Simulation summary

When In2O3 (Ia-3) with Nb on 3.12% of the In sites (9.5×10²⁰ cm⁻³) (periodic array of neutral dopants, site beside 6 O, at the undoped r2SCAN lattice, site symmetry 2, no spin-orbit coupling) is calculated with TASK on r²SCAN geometries (remark: not checked against measurements; another form is close in energy, and other methods may prefer it; its carriers are neither clearly free nor bound), the mean energy of the second-lowest Nb d level in the conduction band (above the valence band edge) is 4.61 eV, the bottom of the second-lowest Nb d level in the conduction band (above the valence band edge) is 4.21 eV, the top of the second-lowest Nb d level in the conduction band (above the valence band edge) is 5.24 eV, the filling of the second-lowest Nb d level in the conduction band is 0.0 % and the share on Nb of the second-lowest Nb d level in the conduction band is 59 %.